At the HSE06 hybrid DFT level, CuLi4Cl5 in I4/m shows a theoretical least direct gap of 4.87 eV.
According to HSE06+D3, Tl12Sb4Te3S9 in R3 has a theoretical least direct gap of 1.26 eV, a density of 7.52 g/cm³ and an energy above competing phases of 33 meV/atom.
At the HSE06 hybrid DFT level, Ga2S3 (gallium sesquisulfide) in Cmc21 shows a theoretical least direct gap of 2.72 eV. In the lab, Ga2S3 (Cc) shows a band gap of 3.2 eV.
At the HSE06 hybrid DFT level, CsDyS2O8 in P-3m1 (remark: 4f levels left out) shows a theoretical least direct gap of 7.41 eV.